Calculated properties

KLiSn₂Cl₆ in P1, triclinic / r2SCAN+rVV10 / formation energy per atom: -1.59 eV per atom